First-principles data

* initially unpassivated silicon (111), 2×2 adatom model with rest atoms, after adsorbing 3.9 chlorine atoms per nm², removal of one surface atom as SiCl2(g), 1.53 nm² cell: rev-vdW-DF2//r2SCAN+rVV10 (remark: not checked against measurements; an upper bound) minimum removal energy over the sites sampled, any ligands coming from the surface 4.09 eV